First-principles data

[vdW-DF2] SnZrS2Se2 (space group P3m1), Nb substituting for Sn, 1 in 4 (remark: doubtful: the moment doesn't fit the electron count, so bands are partly filled on this k-mesh): net spin magnetic moment per cell = 0.555 μ_B, largest atomic spin magnetic moment = 0.237 μ_B
[GGA-PBE] Cl6CsKTe (space group F-43m, No. 216), neutral missing Cl atom (VCl), 36-atom cell (remark: doubtful): net spin magnetic moment per cell = 1 μ_B